When Sr2CaIrO6 in I4/m is calculated with r2SCAN, the band gap pressure coefficient is -11.2 meV/GPa, the calculated hydrostatic deformation potential of the gap (dE_g/dlnV) is 1.39 eV, the calculated dE_g^dir/d ln V is 0.43 eV, the d ln μ/d ln V of the magnetic moment μ is 0.10 and the bulk modulus B is 124 GPa.
We ran r²SCAN+U on Ca2CrRuO6 in C2/m and found that its band gap pressure coefficient is -5.0 meV/GPa, its calculated hydrostatic deformation potential of the gap (dE_g/dlnV) is 0.92 eV, its calculated dE_g^dir/d ln V is 1.29 eV, its d ln μ/d ln V of the magnetic moment μ is 0.49 and its bulk modulus B is 184 GPa.
We ran r²SCAN+rVV10 on Sc(IO3)3 in R-3 and found that its band gap pressure coefficient is -52.7 meV/GPa, its calculated hydrostatic deformation potential of the gap (dE_g/dlnV) is 2.13 eV, its calculated dE_g^dir/d ln V is 1.70 eV and its bulk modulus B is 40.4 GPa.
We ran r²SCAN+rVV10 on NiP2S6 in C2 and found that its band gap pressure coefficient is -33.6 meV/GPa, its calculated hydrostatic deformation potential of the gap (dE_g/dlnV) is 0.84 eV, its calculated dE_g^dir/d ln V is 0.74 eV and its bulk modulus B is 24.9 GPa.
We ran r²SCAN+rVV10 on Cs2PdSe2 in Immm and found that its band gap pressure coefficient is -3.4 meV/GPa, its calculated hydrostatic deformation potential of the gap (dE_g/dlnV) is 0.10 eV, its calculated dE_g^dir/d ln V is -1.03 eV and its bulk modulus B is 30.4 GPa.
We ran r2SCAN on Ba3Sr2Ca4Mg3Si6O24 in P3 and found that its band gap pressure coefficient is 64.2 meV/GPa, its calculated hydrostatic deformation potential of the gap (dE_g/dlnV) is -7.20 eV and its bulk modulus B is 112 GPa.
We ran r²SCAN+rVV10 on C6H17GeN3S3 in P-1 and found that its band gap pressure coefficient is -49.7 meV/GPa, its calculated hydrostatic deformation potential of the gap (dE_g/dlnV) is 0.70 eV, its calculated dE_g^dir/d ln V is 1.09 eV and its bulk modulus B is 14.1 GPa.
We ran r²SCAN+rVV10 on C12H22N2O2S2 in P-1 and found that its band gap pressure coefficient is -69.8 meV/GPa, its calculated hydrostatic deformation potential of the gap (dE_g/dlnV) is 0.95 eV, its calculated dE_g^dir/d ln V is 1.26 eV and its bulk modulus B is 13.7 GPa.
We ran r²SCAN+rVV10 on Cs2Hg3Se4 in Ibam and found that its band gap pressure coefficient is 45.7 meV/GPa, its calculated hydrostatic deformation potential of the gap (dE_g/dlnV) is -1.13 eV, its calculated dE_g^dir/d ln V is -1.13 eV and its bulk modulus B is 24.8 GPa.
We ran r²SCAN+rVV10 on Na2H2P2O6·6H2O in C2/c and found that its band gap pressure coefficient is 109 meV/GPa, its calculated hydrostatic deformation potential of the gap (dE_g/dlnV) is -3.63 eV, its calculated dE_g^dir/d ln V is -3.64 eV and its bulk modulus B is 33.4 GPa.
We ran r²SCAN+rVV10 on C8H10N4O5 in P-1 and found that its band gap pressure coefficient is 51.2 meV/GPa, its calculated hydrostatic deformation potential of the gap (dE_g/dlnV) is -0.95 eV, its calculated dE_g^dir/d ln V is -1.08 eV and its bulk modulus B is 18.5 GPa.
We ran r2SCAN on PtSnSe in Pca21 and found that its band gap pressure coefficient is 23.5 meV/GPa, its calculated hydrostatic deformation potential of the gap (dE_g/dlnV) is -2.74 eV, its calculated dE_g^dir/d ln V is -0.37 eV and its bulk modulus B is 117 GPa.
We ran r2SCAN on La2PtO4 in Cmce and found that its band gap pressure coefficient is 3.2 meV/GPa, its calculated hydrostatic deformation potential of the gap (dE_g/dlnV) is -0.44 eV, its calculated dE_g^dir/d ln V is -0.47 eV and its bulk modulus B is 137 GPa.
We ran r²SCAN+U on perovskite NaVF3 and found that its band gap pressure coefficient is 39.6 meV/GPa, its calculated hydrostatic deformation potential of the gap (dE_g/dlnV) is -2.84 eV, its calculated dE_g^dir/d ln V is -2.94 eV, its d ln μ/d ln V of the magnetic moment μ is 0.05 and its bulk modulus B is 71.6 GPa.
We ran r2SCAN on olivine-type calcium thiosilicate and found that its band gap pressure coefficient is 2.0 meV/GPa, its calculated hydrostatic deformation potential of the gap (dE_g/dlnV) is -0.09 eV, its calculated dE_g^dir/d ln V is -0.09 eV and its bulk modulus B is 45.2 GPa.
We ran r2SCAN on Ag2SnF6 in P42/mnm and found that its band gap pressure coefficient is -71.3 meV/GPa, its calculated hydrostatic deformation potential of the gap (dE_g/dlnV) is 3.52 eV, its calculated dE_g^dir/d ln V is 3.86 eV and its bulk modulus B is 49.3 GPa.
We ran r²SCAN+rVV10 on magnesium tetrafluoroborate in C2/m and found that its band gap pressure coefficient is 143 meV/GPa, its calculated hydrostatic deformation potential of the gap (dE_g/dlnV) is -2.25 eV, its calculated dE_g^dir/d ln V is -2.25 eV and its bulk modulus B is 15.7 GPa.
When C20H6F8N6O6 in P-1 is calculated with r²SCAN+rVV10, the band gap pressure coefficient is -133 meV/GPa, the calculated hydrostatic deformation potential of the gap (dE_g/dlnV) is 1.67 eV, the calculated dE_g^dir/d ln V is 1.67 eV and the bulk modulus B is 12.5 GPa.
When SrCa2S3 in P-3m1 is calculated with r2SCAN, the band gap pressure coefficient is -37.7 meV/GPa, the calculated hydrostatic deformation potential of the gap (dE_g/dlnV) is 2.18 eV, the calculated dE_g^dir/d ln V is 1.69 eV and the bulk modulus B is 58.0 GPa.
When Cu2ZrTeSeS in C2/m is calculated with r2SCAN, the band gap pressure coefficient is -63.9 meV/GPa, the calculated hydrostatic deformation potential of the gap (dE_g/dlnV) is 2.47 eV, the calculated dE_g^dir/d ln V is 1.57 eV and the bulk modulus B is 38.7 GPa.
When C12H6N18ORb2 in C2/c is calculated with r²SCAN+rVV10, the band gap pressure coefficient is 3.2 meV/GPa, the calculated hydrostatic deformation potential of the gap (dE_g/dlnV) is -0.06 eV, the calculated dE_g^dir/d ln V is -0.05 eV and the bulk modulus B is 18.0 GPa.
When Y2HfO5 in Pnma is calculated with r2SCAN, the band gap pressure coefficient is -3.3 meV/GPa, the calculated hydrostatic deformation potential of the gap (dE_g/dlnV) is 0.53 eV, the calculated dE_g^dir/d ln V is 0.53 eV and the bulk modulus B is 160 GPa.
We ran r2SCAN on MgZnO2 in P3m1 and found that its band gap pressure coefficient is 25.2 meV/GPa, its calculated hydrostatic deformation potential of the gap (dE_g/dlnV) is -3.42 eV, its calculated dE_g^dir/d ln V is -3.42 eV and its bulk modulus B is 136 GPa.
We ran r2SCAN on ZrRhSb in F-43m and found that its band gap pressure coefficient is 9.9 meV/GPa, its calculated hydrostatic deformation potential of the gap (dE_g/dlnV) is -1.47 eV, its calculated dE_g^dir/d ln V is -3.21 eV and its bulk modulus B is 149 GPa.